Calculated properties

PET-OMAD-S (machine-learned potential) gives Pb₂SnCdTe₄ in R3m, no. 160 (R3m ordering, 20% unlike pairs) a V/N of 31.1 Å³ per atom. hybrid DFT (HSE06) gives ordered Zn₀.₅Cd₀.₅S₀.₅Se₀.₂₅Te₀.₂₅ in Aem2, no. 39 (remark: doubtful: it includes the strain energy of another functional's geometry) an E − E(C2 ordering) of 6.941 meV/atom.